DFT results

Calculations on MgTi(BO3)2 in R-3 with r2SCAN meta-GGA yield a density of 3.46 g/cm³, an energy above competing phases of 15 meV/atom and a cohesive energy of 6.50 eV/atom.